First-principles data

Within LDA, Ti2V2W3Zn (P4/mmm) is found to have a V/N of 14.4 A^3/atom.
Y3Zn2Al2Ge4As (P2/m) was studied in r2SCAN, where its formation energy from the elements equals -0.74 eV per atom.